Crystal & System & Theory & Remark & Result \\
\hline
β-Si3N4(0001) slab terminated by 6.0 NH2 and 6.0 NH per square nanometer of surface & N atom (in Cl4H5HfN3Ta; bonded to 2 H, Ta and Hf) of the adsorbed product of the step Hf-N-H* + TaCl5 → Hf-N-TaCl4* + HCl (earlier: HfCl4 binds at N-H and loses Cl as HCl, then NH3 replaces the grafted group's Cl with NH2, releasing HCl (three times)), adsorbate coverage of 0.67 per nm² & r2SCAN ΔSCF on r2SCAN+rVV10 geometries & its lab check passed, but had no case like this; the product may have lower forms & N 1s core ionization energy (relative to the vacuum level of the surface with no adsorbate, calibrated using one experimental peak) 401.72 eV; N 1s CLS relative to the substrate component 1.30 eV; N 1s initial-state shift vs. the substrate line 0.68 eV; screening component of the substrate-referenced nitrogen 1s binding-energy shift 0.62 eV \\
dried a-SiO2 slab with a free OH coverage of 1.4 nm⁻² and strained Si exposed at the surface & N atom (bonded to 2 C and Si, and to Si of the surface) of intact adsorbed SiH3(NiPr2), adsorbate coverage of 0.69 per nm² & PBEsol ΔSCF on r2SCAN+rVV10 geometries & its lab check passed, but had no case like this; one small patch, and a learned potential made the glass; the surface is metastable, as it has a lower form; at best metastable, as a reacted form is lower & N 1s core ionization energy (relative to the vacuum level of the surface with no adsorbate, calibrated using one experimental peak) 405.78 eV \\